Computed values

## SrGe₂As₂ (space group R-3m), two-dimensional (2D) nanosheet, 2-layer
DFT-LDA results
ionisation energy: 4.21 eV

## SnS2 (space group I41/amd), Re substituting for Sn, 1 in 8
N12 results
ΔE_sub: 1.06 eV

## L12 AuCu₃ (space group Pm-3m)
HSE06 hybrid DFT results
DOS within ~0.4 eV of EF: 0.237 states/eV per atom

## sodium lithium barium hydride (NaLiBa₂H₆) (space group P4/mmm), magnesium atom occupying a sodium lattice site, 1 out of 4
r²SCAN+D3(BJ) results
remark: doubtful
net spin magnetisation per cell: 0.244 μB
largest on-site spin moment: 0.005 μB